First-principles data

We ran r²SCAN on RhSc4Zr in C2/m and found that its calculated band gap is 0.00 eV.